Formula	Symmetry	System	Theory	Remark	Result	observed
monoclinic SnHgCu2Te3S	Cm, #8	-	r²SCAN+rVV10	-	E<sub>f</sub> -0.20 eV atom⁻¹	-
Cu<sub>8</sub>CoMn<sub>7</sub>O<sub>16</sub>	P-1	-	r²SCAN+U	-	E<sub>f</sub> -1.43 eV atom⁻¹	-
Ba<sub>4</sub>Zr<sub>3</sub>TiO<sub>12</sub>	Im-3m	-	DFT (r2SCAN)	-	ρ 6.16 g/cm3; energy relative to competing phases 10 meV per atom; cohesive energy 6.74 eV atom⁻¹	-
Mg2MnPd6	P42/mnm	(201) surface	DFT (r2SCAN)	-	surface energy γ 1.50 J/m2	-
BiMg<sub>2</sub>VO<sub>6</sub>	Pnma	-	DFT (r2SCAN)	-	E<sub>f</sub> -2.50 eV atom⁻¹	-
beta-InSe	-	-	the study of doping limits (r²SCAN+rVV10, against HSE06's band edges)	-	p-type Fermi level limit above E<sub>v</sub> -0.14 eV; n-type doping limit below the CBM -0.87 eV	-
Sr<sub>4</sub>RuO<sub>6</sub>	R-3c	-	r²SCAN (on a learned potential's structures, which DFT didn't relax again where its forces were small, with any size correction from that potential's own relaxations)	-	migration energy E<sub>m</sub> of Cu_i along the easiest route 0.821 eV	-
Bi2Ir2O7	Fd-3m	-	DFT (r2SCAN)	-	average volume per atom 12.6 Å³/atom	-
Ca2Au6Sb	P-3m1	neutral Ca vacancy, Ca-rich	DFT (r2SCAN)	-	formation enthalpy 3.46 eV	-
BaCaSn	Pnma	(101) face	DFT (r2SCAN)	-	ionization energy 2.56 eV	-
LuZnFeO4	P21/m	-	hybrid DFT (HSE06)	-	largest local moment 3.86 μB; saturation magnetisation μ_0M_s 0.00 T; energy change from FM to the most stable non-FM ordering -85 meV per magnetic atom	-
cubic double perovskite Ba<sub>2</sub>ZnUO<sub>6</sub>	-	-	hybrid DFT (HSE06)	-	computed VBM–CBM gap 3.62 eV	-
ordered CdTe<sub>0.75</sub>Se<sub>0.25</sub>	Pmm2	neutral v<sub>Se</sub> defect	r²SCAN+rVV10	-	ΔM<sub>tot</sub> per vacancy 0.00 μB	-
Ca2PN3	Cmce	gap: HSE06, wavelength: 589, thickness: 500	r²SCAN with independent particles and HSE06's gap, at 589 nm	-	n at 589 nm (for ħω < direct E<sub>g</sub>) 2.19; birefringence at 589 nm (if below the direct band gap) 0.085	-
Ca<sub>2</sub>MnF<sub>6</sub>	P-3m1	(0001) face	r²SCAN+U	-	surface energy γ 0.45 J/m2	-
NiZnSb	F-43m	(331) face, spin-restricted	DFT (r2SCAN)	-	surface energy γ 1.04 J/m2	-
Ti5ON4	Immm	neutral N vacancy, N-rich	DFT (r2SCAN)	-	formation enthalpy 3.09 eV	-
cubic Laves phase HoRh<sub>2</sub>	-	-	DFT (r2SCAN)	4f moments left out	magnetic moment 0.00 μ_B/atom	saturation moment per atom 2.58 μB (cubic Laves)
sulvanite-type Cu<sub>3</sub>VTe<sub>4</sub>	P-43m	(100) face	DFT (r2SCAN)	may be polar	surface energy γ 0.51 J/m2	-
Ca5In2Sb6	Pbam	-	HSE06+D3	-	average volume per atom 28.6 Å³/atom	-
MnP-type PtGe	-	-	DFT (r2SCAN)	-	ρ 13.53 g/cm3; energy relative to competing phases -32 meV per atom; cohesive energy 5.24 eV atom⁻¹; electronic density of states at the Fermi level N(E<sub>F</sub>) 0.24 per eV per atom	-
Fe<sub>3</sub>Ir<sub>5</sub>	Cmmm	temperature: 1600	PET-OMat, by classical dynamics at 300 K	-	α<sub>L</sub>(300 K) from MD with a universal MLIP 15.2 ppm/K	-
La<sub>2</sub>Ir<sub>3</sub>Ge<sub>5</sub>	Ibam	(010) face	RPBE	-	RPBE molecular adsorption energy of H<sub>2</sub>O -0.54 eV	-
Sc<sub>3</sub>InS<sub>6</sub>	I4<sub>1</sub>/amd	-	DFT (r2SCAN)	-	average volume per atom 23.0 Å³/atom	-